formula  system  functional  remark  cross section at the 1st of 3 maxima in the O K-edge NEXAFS spectrum [Mb]  X-ray absorption cross-section σ at the 2nd of 3 O K-edge peaks [Mb]  σ_peak (O K-edge XAS, peak 3 of 3) [Mb]
amorphous InGaZnO4  O atom (neighbours Ga at 1.89 Å (which has 5 O), Zn at 1.91 Å (4 O), In at 2.02 Å (5 O)), non-defective cell, melt-quench realization 7, spectrum broadened by 1 eV, photon energies calibrated using the experimental ZnO peak  LAK with a full core hole on r2SCAN geometries  not checked against measurements; a learned potential made the glass  0.76  0.91  0.78